DFT results

At the r2SCAN level, the Zr-Cu-Ag compound Zr2CuAg (space group P4mm, tetragonal) shows a shear modulus of 49.7 GPa, a Young's modulus of 131 GPa, a Poisson ratio of 0.32, a density of 7.86 g/cm³, a hydrostatic bulk modulus of 118 GPa and a universal anisotropy index of 0.59.
According to r2SCAN, the Ba-In compound Ba5In4 (space group C2/m, monoclinic) has a shear modulus of 10.1 GPa, a Young's modulus of 25.9 GPa, a Poisson ratio of 0.29, a density of 5.09 g/cm³, a hydrostatic bulk modulus of 19.6 GPa and a universal anisotropy index of 1.7.
At the r2SCAN level, Sr5Ru2N7 (space group P-1) shows a shear modulus of 37.2 GPa, a Young's modulus of 96.0 GPa, a Poisson ratio of 0.29, a density of 5.06 g/cm³, a hydrostatic bulk modulus of 74.1 GPa and a universal anisotropy index of 0.32.
According to r2SCAN, the Ba-Al compound Ba4Al5 (space group P63/mmc, hexagonal) has a shear modulus of 22.4 GPa, a Young's modulus of 53.6 GPa, a Poisson ratio of 0.19, a density of 3.94 g/cm³, a hydrostatic bulk modulus of 29.3 GPa and a universal anisotropy index of 0.17. When it is measured, the density is 3.88 g/cm³ (single crystal, measured density).
At the r2SCAN+rVV10 level, La3RhSe2 (lanthanum rhodium selenide) (space group I4/mmm, tetragonal) shows a shear modulus of 31.9 GPa, a Young's modulus of 82.9 GPa, a Poisson ratio of 0.30, a density of 6.75 g/cm³, a hydrostatic bulk modulus of 67.7 GPa and a universal anisotropy index of 1.2.
According to r2SCAN, Sr3SF3 (space group R-3, rhombohedral) has a shear modulus of 30.0 GPa, a Young's modulus of 75.5 GPa, a Poisson ratio of 0.26, a density of 3.79 g/cm³, a hydrostatic bulk modulus of 51.6 GPa and a universal anisotropy index of 0.04.
According to r2SCAN, LiSr3TaO6 (lithium strontium tantalum oxide) (space group R-3c, rhombohedral) has a shear modulus of 53.1 GPa, a Young's modulus of 136 GPa, a Poisson ratio of 0.28, a density of 5.85 g/cm³, a hydrostatic bulk modulus of 102 GPa and a universal anisotropy index of 0.24.
At the r2SCAN level, the Ca-Ni-Al compound CaNi2Al2 (space group P4/nmm, tetragonal) shows a shear modulus of 25.8 GPa, a Young's modulus of 70.7 GPa, a Poisson ratio of 0.37, a density of 4.21 g/cm³, a hydrostatic bulk modulus of 92.3 GPa and a universal anisotropy index of 0.77.
According to r2SCAN, DyAgGe (space group P-62m) has a shear modulus of 57.3 GPa, a Young's modulus of 143 GPa, a Poisson ratio of 0.24, a density of 9.27 g/cm³, a hydrostatic bulk modulus of 92.9 GPa and a universal anisotropy index of 0.09.
At the r2SCAN level, the Ta-Pd compound Ta2Pd (space group P4/nmm, tetragonal) shows a shear modulus of 71.7 GPa, a Young's modulus of 193 GPa, a Poisson ratio of 0.35, a density of 15.3 g/cm³, a hydrostatic bulk modulus of 210 GPa and a universal anisotropy index of 0.61.
According to r2SCAN, the Ba-Rh-In-Ga compound BaRh2InGa (space group P4/nmm, tetragonal) has a shear modulus of 28.4 GPa, a Young's modulus of 76.7 GPa, a Poisson ratio of 0.35, a density of 8.13 g/cm³, a hydrostatic bulk modulus of 86.9 GPa and a universal anisotropy index of 0.16.
At the r2SCAN level, CuAlTeSe (space group Cc, monoclinic) shows a shear modulus of 29.3 GPa, a Young's modulus of 76.1 GPa, a Poisson ratio of 0.30, a density of 5.06 g/cm³, a hydrostatic bulk modulus of 62.9 GPa and a universal anisotropy index of 0.73.
According to r2SCAN+rVV10, PdC10N2H8Br2Cl2 (space group P-1, triclinic) has a shear modulus of 6.2 GPa, a Young's modulus of 16.1 GPa, a Poisson ratio of 0.30, a density of 2.41 g/cm³, a hydrostatic bulk modulus of 11.4 GPa and a universal anisotropy index of 6.4.
According to r2SCAN+rVV10, AgBSe2 (space group P-1, triclinic) has a shear modulus of 9.2 GPa, a Young's modulus of 23.4 GPa, a Poisson ratio of 0.27, a density of 4.78 g/cm³, a hydrostatic bulk modulus of 15.9 GPa and a universal anisotropy index of 1.6.
At the r2SCAN level, LuAg2 (space group I4/mmm) shows a shear modulus of 38.3 GPa, a Young's modulus of 101 GPa, a Poisson ratio of 0.32, a density of 10.8 g/cm³, a hydrostatic bulk modulus of 91.7 GPa and a universal anisotropy index of 1.4.
At the r2SCAN+rVV10 level, 3R-TaSe2 (space group R3m) shows a shear modulus of 29.8 GPa, a Young's modulus of 73.8 GPa, a Poisson ratio of 0.24, a density of 8.40 g/cm³, a hydrostatic bulk modulus of 36.1 GPa and a universal anisotropy index of 4.5. Measurements on it find a density of 8.6 g/cm³ (3R). Measurements on TaSe2 (phase not stated) find a bulk modulus of 44 GPa.
According to r2SCAN, Fr2RbInF6 (francium rubidium indium fluoride) (space group Fm-3m, cubic) has a shear modulus of 14.9 GPa, a Young's modulus of 39.1 GPa, a Poisson ratio of 0.31, a density of 5.84 g/cm³, a hydrostatic bulk modulus of 34.8 GPa and a universal anisotropy index of 1.4.
At the r2SCAN level, Y3AlGe3 (yttrium aluminum germanide) (space group Cmcm, orthorhombic) shows a shear modulus of 56.0 GPa, a Young's modulus of 138 GPa, a Poisson ratio of 0.23, a density of 5.60 g/cm³, a hydrostatic bulk modulus of 84.5 GPa and a universal anisotropy index of 0.23.
According to r2SCAN+U, Sr2TaVO6 (strontium tantalum vanadium oxide) (space group I4/m, tetragonal) has a shear modulus of 97.4 GPa, a Young's modulus of 246 GPa, a Poisson ratio of 0.26, a density of 6.71 g/cm³, a hydrostatic bulk modulus of 173 GPa and a universal anisotropy index of 0.19.
At the r2SCAN level, the La-Ru-Al compound La2RuAl3 (space group P63/mmc, hexagonal) shows a shear modulus of 47.8 GPa, a Young's modulus of 120 GPa, a Poisson ratio of 0.26, a density of 6.02 g/cm³, a hydrostatic bulk modulus of 81.0 GPa and a universal anisotropy index of 0.29.
According to r2SCAN, CaFe2Al2B (calcium iron aluminum boride) (space group P4/mmm, tetragonal) has a shear modulus of 73.3 GPa, a Young's modulus of 173 GPa, a Poisson ratio of 0.18, a density of 3.97 g/cm³, a hydrostatic bulk modulus of 89.4 GPa and a universal anisotropy index of 0.34.
According to r2SCAN+rVV10, C26H22N4O10Zn2 (space group P-1) has a shear modulus of 8.9 GPa, a Young's modulus of 23.6 GPa, a Poisson ratio of 0.33, a density of 1.83 g/cm³, a hydrostatic bulk modulus of 19.3 GPa and a universal anisotropy index of 8.5.
According to r2SCAN, NiGe (space group P4/nmm) has a shear modulus of 51.6 GPa, a Young's modulus of 139 GPa, a Poisson ratio of 0.35, a density of 8.41 g/cm³, a hydrostatic bulk modulus of 146 GPa and a universal anisotropy index of 6.5.
According to r2SCAN, Ba2IrPdGe (barium iridium palladium germanide) (space group P4/nmm, tetragonal) has a shear modulus of 18.0 GPa, a Young's modulus of 47.6 GPa, a Poisson ratio of 0.32, a density of 7.35 g/cm³, a hydrostatic bulk modulus of 40.8 GPa and a universal anisotropy index of 3.5.
According to r2SCAN+rVV10, AgCN4H4 (space group P-1, triclinic) has a shear modulus of 10.2 GPa, a Young's modulus of 27.7 GPa, a Poisson ratio of 0.36, a density of 3.20 g/cm³, a hydrostatic bulk modulus of 31.0 GPa and a universal anisotropy index of 1.1.
At the r2SCAN level, the Ti-Pt-In-Bi compound Ti2Pt2InBi (space group I-42d, tetragonal) shows a shear modulus of 49.6 GPa, a Young's modulus of 132 GPa, a Poisson ratio of 0.34, a density of 10.9 g/cm³, a hydrostatic bulk modulus of 135 GPa and a universal anisotropy index of 0.08.
At the r2SCAN level, SrLaAu2Ge2 (strontium lanthanum gold germanide) (space group Imm2, orthorhombic) shows a shear modulus of 30.9 GPa, a Young's modulus of 80.9 GPa, a Poisson ratio of 0.31, a density of 8.62 g/cm³, a hydrostatic bulk modulus of 64.8 GPa and a universal anisotropy index of 0.96.
According to r2SCAN+U+rVV10, VF4 (space group Pmna) has a shear modulus of 21.9 GPa, a Young's modulus of 52.7 GPa, a Poisson ratio of 0.20, a density of 3.48 g/cm³, a hydrostatic bulk modulus of 19.8 GPa and a universal anisotropy index of 9.6. Experiment gives VF4 (hexagonal) a density of 3.25 g/cm³ (X-ray density).
At the r2SCAN level, the Ca-Mg compound Ca5Mg3 (space group Cmmm, orthorhombic) shows a shear modulus of 11.9 GPa, a Young's modulus of 30.5 GPa, a Poisson ratio of 0.28, a density of 1.66 g/cm³, a hydrostatic bulk modulus of 22.9 GPa and a universal anisotropy index of 3.9.
At the r2SCAN level, the Mg-Cu-Au-Zn compound MgCuAu4Zn2 (space group R-3m, rhombohedral) shows a shear modulus of 24.4 GPa, a Young's modulus of 68.9 GPa, a Poisson ratio of 0.41, a density of 13.3 g/cm³, a hydrostatic bulk modulus of 127 GPa and a universal anisotropy index of 9.8.
At the r2SCAN level, Mg3WN4 (magnesium tungsten nitride) (space group Pmn21, orthorhombic) shows a shear modulus of 61.9 GPa, a Young's modulus of 160 GPa, a Poisson ratio of 0.29, a density of 5.05 g/cm³, a hydrostatic bulk modulus of 127 GPa and a universal anisotropy index of 0.18.
According to r2SCAN, Ti4VSiSb2 (space group I4/mcm, tetragonal) has a shear modulus of 74.1 GPa, a Young's modulus of 186 GPa, a Poisson ratio of 0.26, a density of 6.31 g/cm³, a hydrostatic bulk modulus of 128 GPa and a universal anisotropy index of 0.18.